Within DFT-r2SCAN, F_i in HfZr4O (#15) is found to have a binding energy of one added F atom of 4.07 eV, a volume that one added F atom takes up of 4.3 Å³ and a change of the cell's net moment with one F atom added of 0.00 μB.

Interstitial F in Ga2BiP (I-42d) was studied in r2SCAN+rVV10 (remark: may include the filling of a band), where its binding energy of one added F atom equals 2.42 eV.